the rhombohedral BiSc2S (11-20) surface [No. 166] (7.6 Å thick film) was studied in r²SCAN+SOC, where its DOS near EF (about ±0.2 eV) equals 0.550 states/eV per atom.
Within v2-sregTM, hexagonal hafnium digermanide (HfGe2) [No. 180] is found to have a DOS near EF (about ±0.2 eV) of 0.361 states/eV per atom.
the rhombohedral CuCo (10-11) surface [No. 166] (4.3 Å thick film) was studied in r2SCAN meta-GGA, where its DOS near EF (about ±0.2 eV) equals 0.710 states/eV per atom, its spin polarization ratio near the Fermi energy equals -58.09 % and its max. atomic spin moment ms equals 1.992 Bohr magnetons.
the rhombohedral Sn5Pt2 (10-11) surface [No. 166] (11.7 Å thick film) was studied in HSE06 hybrid DFT, where its DOS near EF (about ±0.2 eV) equals 0.344 states/eV per atom.
Within DFT (PBEsol), the (001) surface of TaIrSi [Pnma] (7.3 Å film) is found to have a DOS near EF (about ±0.2 eV) of 0.628 states/eV per atom.
the hexagonal Zn6Pt3Sr2 (10-10) surface [No. 189] (6.7 Å thick film) was studied in r²SCAN+SOC (remark: doubtful), where its DOS near EF (about ±0.2 eV) equals 0.402 states/eV per atom.
A (10-10)-oriented slab of Sn4CuAuPd2 (approximately 11 Å thick, with Sb on the outermost Sn sites) was studied in optPBE-vdW, where its DOS near EF (about ±0.2 eV) equals 0.517 states/eV per atom.
the tetragonal NiLaSiN (100) surface [No. 129] (9.5 Å thick film) was studied in HSE06 hybrid DFT, where its DOS near EF (about ±0.2 eV) equals 0.329 states/eV per atom.
Within HSE06 hybrid DFT, the (100) surface of Sn2HgS3 [I4/mmm] (5.9 Å film) is found to have a DOS near EF (about ±0.2 eV) of 0.266 states/eV per atom.
Within r2SCAN meta-GGA, the trigonal Sn2AgPd (11-20) surface [No. 164] (10.4 Å thick film) is found to have a DOS near EF (about ±0.2 eV) of 0.414 states/eV per atom.
The (11-20) surface of Co4PdNi [P-6m2] (5.1 Å film) was studied in HSE06 hybrid DFT, where its DOS near EF (about ±0.2 eV) equals 0.237 states/eV per atom and its max. atomic spin moment ms equals 2.232 Bohr magnetons.
Within HSE03+SOC, HgTl [Pm-3m] is found to have a DOS near EF (about ±0.2 eV) of 0.529 states/eV per atom and an average band velocity magnitude at EF of 10.73 10⁵ m/s.
A (0001)-oriented slab of CuAu3 (~12 Å slab cut parallel to the {0001} planes of the hexagonal parent structure) was studied in HSE06 hybrid DFT (remark: doubtful), where its DOS near EF (about ±0.2 eV) equals 0.247 states/eV per atom.
the tetragonal ZnCr4V5 (101) surface [No. 123] (11.4 Å thick film) was studied in r2SCAN meta-GGA, where its DOS near EF (about ±0.2 eV) equals 0.947 states/eV per atom.
A (100)-oriented slab of Ag4Mg2Sr (ca. 11 Å thick, in the ordered crystal's own setting, outermost Ag sites occupied by Pd) was studied in r2SCAN meta-GGA (remark: doubtful), where its DOS near EF (about ±0.2 eV) equals 0.356 states/eV per atom.
Within DFT (PBEsol), the cubic Co6Ti2B (111) surface [No. 225] (4.2 Å thick film) is found to have a DOS near EF (about ±0.2 eV) of 1.299 states/eV per atom, a spin polarization ratio near the Fermi energy of -62.38 % and a max. atomic spin moment ms of 0.897 Bohr magnetons.